Computed values

r²SCAN+rVV10 gives antipolar orthorhombic (Pbca) ZrO2 with Al on 12.5% of the cation sites and Nb on 12.5% of the cation sites (stress-free, one quasi-random Zr24Al4Nb4O64 cell) (remark: not checked against measurements) an E − E_Pca2_1 of 28.5 meV per formula unit.

PBEsol gives antipolar orthorhombic (Pbca) ZrO2 with Te on 6.25% of the cation sites (stress-free, one quasi-random Zr30Te2O64 cell) (remark: not checked against measurements) an E − E_Pca2_1 of -3.0 meV per formula unit.

r²SCAN+rVV10 gives t-Hf$_{0.75}$Zr$_{0.25}$O$_2$ (space group P42/nmc) with uncompensated vacancies on 3.12% of the O sublattice (0 GPa, Hf$_{24}$Zr$_8$O$_{62}$ quasirandom supercell, single configuration) (remark: this method missed its lab check) an E − E_Pca2_1 of 57.9 meV per formula unit.

LDA predicts that Hf$_{0.25}$Zr$_{0.75}$O$_2$:Ce (6.25 cat%) in the monoclinic P21/c phase (0 GPa, Zr$_{23}$Hf$_7$Ce$_2$O$_{64}$ quasirandom supercell, single configuration) (remark: not checked against measurements) has an E − E_Pca2_1 of -27.2 meV per formula unit.

PBEsol predicts that antipolar orthorhombic Hf$_{0.5}$Zr$_{0.5}$O$_2$ (space group Pbca) in which gallium and scandium substitute for 3.12% and 3.12% of the cations, respectively, and 1.56% of the oxygen sites are left empty to compensate (0 GPa, Hf$_{15}$Zr$_{15}$GaScO$_{63}$ quasirandom supercell, single configuration) (remark: not checked against measurements) has an E − E_Pca2_1 of -10.6 meV per formula unit.

r²SCAN predicts that tetragonal Hf$_{0.5}$Zr$_{0.5}$O$_2$ (P42/nmc) whose cation sites are 6.25% Y and 6.25% Sc and whose O sites are 3.12% vacant for charge compensation (0 GPa, Hf$_{14}$Zr$_{14}$Y$_2$Sc$_2$O$_{62}$ quasirandom supercell, single configuration) (remark: the same calculation in r2SCAN+rVV10 missed its lab check; the polar phase is strongly distorted) has an E − E_Pca2_1 of 1.6 meV per formula unit.

PBEsol predicts that P21/c-phase HfO$_2$ with 75% Zr on cation sites, the dopants filling adjacent cation planes in turn, with the plane normal along the polar phase's b axis (unstrained Zr$_{24}$Hf$_8$O$_{64}$ supercell) (remark: not checked against measurements) has an E − E_Pca2_1 of -54.4 meV per formula unit.

r²SCAN+rVV10 predicts that antipolar orthorhombic (Pbca) ZrO2 with Ce on 12.5% of the cation sites, with the dopants clustered on neighbouring sites (unstrained Zr$_{28}$Ce$_4$O$_{64}$ supercell) (remark: not checked against measurements) has an E − E_Pca2_1 of -8.6 meV per formula unit.

LDA predicts that monoclinic (P21/c) Hf$_{0.5}$Zr$_{0.5}$O$_2$ with Y on 3.12% and Ga on 3.12% of cation sites and compensating vacancies on 1.56% of O sites (0 GPa, Hf$_{15}$Zr$_{15}$YGaO$_{63}$ quasirandom supercell, single configuration) (remark: not checked against measurements) has an E − E_Pca2_1 of -36.2 meV per formula unit.

LDA predicts that Hf$_{0.25}$Zr$_{0.75}$O$_2$:Ce (3.12 cat%) in the monoclinic P21/c phase (0 GPa, Zr$_{24}$Hf$_7$CeO$_{64}$ quasirandom supercell, single configuration) (remark: not checked against measurements) has an E − E_Pca2_1 of -34.9 meV per formula unit.

HSE06 on r²SCAN+rVV10 geometries gives tetragonal (P42/nmc) Hf0.5Zr0.5O2 with Lu on 6.25% of the cation sites and Ta on 6.25% of the cation sites (stress-free, one quasi-random Hf14Zr14Lu2Ta2O64 cell) (remark: the same calculation in r2SCAN+rVV10 missed its lab check) an E − E_Pca2_1 of 44.1 meV per formula unit.

r²SCAN predicts that O-deficient, Be-doped monoclinic HfO$_2$ (P21/c), 6.25% of cation sites holding Be and 3.12% of O sites empty for charge neutrality (0 GPa, Hf$_{30}$Be$_2$O$_{62}$ quasirandom supercell, single configuration) (remark: not checked against measurements) has an E − E_Pca2_1 of -66.7 meV per formula unit.

HSE06 on r²SCAN+rVV10 geometries gives monoclinic HfO$_2$ of space group P21/c doped with Al at a 12.5% cation-site fraction and F at a 6.25% anion-site fraction (0 GPa, Hf$_{28}$Al$_4$O$_{60}$F$_4$ quasirandom supercell, single configuration) (remark: not checked against measurements; a more distorted form of the stress-free polar phase is lower) an E − E_Pca2_1 of -79.9 meV per formula unit.

r²SCAN+rVV10 gives HfO$_2$ (Pbcn, SG 60) with cerium at 6.25% of cation sites (0 GPa, Hf$_{30}$Ce$_2$O$_{64}$ quasirandom supercell, single configuration) (remark: not checked against measurements) an E − E_Pca2_1 of 66.1 meV per formula unit.

LDA predicts that tetragonal (P42/nmc) Hf0.5Zr0.5O2 with Gd on 3.12% of the cation sites and Ta on 3.12% of the cation sites (stress-free, one quasi-random Hf15Zr15GdTaO64 cell) (remark: the same calculation in r2SCAN+rVV10 missed its lab check) has an E − E_Pca2_1 of 34.4 meV per formula unit.

r²SCAN gives Ga-doped orthorhombic Pbcn HfO$_2$ with 18.8% of cation sites doped and charge-compensating O vacancies on 4.69% of O sites (0 GPa, Hf$_{26}$Ga$_6$O$_{61}$ quasirandom supercell, single configuration) (remark: not checked against measurements) an E − E_Pca2_1 of -9.0 meV per formula unit.